| Compound | Symmetry | Case | Theory | IP [eV] |
|---|---|---|---|---|
| Cd4HgTe5 | R3m | (11-20) surface, 4.6 Å film | PW91 | 5.23 |
| WMoS4 | C2/m | sheet, 2 layers | PBE+D3(BJ) | 5.37 |